First-principles data

DFT (r2SCAN) run on (111)-oriented Mg1 Te1 surface (No. 136) finished: γ_surf = 0.36 J/m2
DFT (r2SCAN) run on Be3 Li1 Na1 O4 (No. 88) finished: cell volume per atom = 7.9 Å^3/atom
r2SCAN+rVV10 run on F2 Nb5 S8 (No. 160) finished: exfoliation energy = 8.9 meV/Å²
DFT (r2SCAN) run on sulvanite-type Cu3TaS4 (No. 215) finished: modulus of elasticity in shear = 27 GPa, Young's modulus (Y) = 67 GPa